Calculated properties

With r2SCAN, we obtain for Si-site As (AsSi) in beta-silicon nitride (M_tot = 1 μ_B at q = 0, M_tot = 0 μ_B at q = -1, metastable state at q = -1) (remark: one charge is never the lowest (negative U); this method missed its lab check) a transition level above valence band (0/-1) of 2.86 eV and a transition level below conduction band (0/-1) of 2.13 eV.
Calculations on H in an interstitial position (Hᵢ) in ferroelectric orthorhombic hafnia (minimum-energy configuration at every charge state) with DD-r²SCAN (remark: not checked against measurements) yield a transition level above valence band (+1/-1) of 4.47 eV, a pressure coefficient of the transition level's height above the valence band (+1/-1) of 6 meV/GPa and a pressure coefficient of the transition level's depth below the conduction band (+1/-1) of 6 meV/GPa.
Calculations on W-site Sr (SrW) in 2H-tungsten disulfide (No. 194) with G0W0@r²SCAN + r²SCAN+rVV10 relaxation energies (remark: not converged with the cell's size; a lower state may be missing; not checked against measurements) yield a transition level above valence band (0/-1) of 0.11 eV.
With DD-RSH-CAM, we obtain for Si in an interstitial position (Siᵢ) in rutile magnesium fluoride (remark: a lower state may be missing; the host's gap may be too wide; this method missed its lab check) a transition level above valence band (-3/-4) of 13.04 eV and a transition level below conduction band (-3/-4) of 1.17 eV.
With DD-RSH-CAM, we obtain for Y on Al's site in zinc-blende AlP (F-43m) (remark: not converged with the cell's size; a charge may not be stable) a transition level above valence band (+2/+1) of 0.10 eV, a transition level below conduction band (+2/+1) of 2.39 eV, a transition level above valence band (+1/0) of 0.25 eV and a transition level below conduction band (+1/0) of 2.24 eV.
With r2SCAN, we obtain for a Pt substitutional (PtSi) in diamond cubic silicon (μ_tot(q = +2) = 0 μB, μ_tot(q = +1) = 1 μB) (remark: one charge would lose its carrier to a band; this method missed its lab check) a transition level above valence band (+2/+1) of -0.06 eV and a transition level below conduction band (+2/+1) of 0.84 eV. When Si (Fd-3m) is measured, the defect level above the valence band is 70 meV (for Pt, double donor, ++/+, approximate) and the defect level above the valence band is 0.09 eV (single crystal, for Pt, double donor, +/++, substitutional, DLTS).
Calculations on P-site Si (SiP) in ZB indium phosphide (minimum-energy configuration at every charge state) with r2SCAN yield a transition level above valence band (0/-1) of 0.07 eV, a pressure coefficient of the transition level's height above the valence band (0/-1) of -1 meV/GPa and a pressure coefficient of the transition level's depth below the conduction band (0/-1) of 87 meV/GPa. Experimentally, InP (F-43m) has a defect level above the valence band of 31 meV (for Si, acceptor, approximate, deduced from luminescence).
With HISS, we obtain for a Si self-interstitial (Siᵢ) in 4H-silicon carbide (M_tot = 0 μ_B at q = +4, M_tot = 1 μ_B at q = +3, metastable state at q = +3) (remark: one charge is never the lowest (negative U); an unsure charge correction; this method missed its lab check) a transition level above valence band (+4/+3) of 2.24 eV and a transition level below conduction band (+4/+3) of 1.44 eV.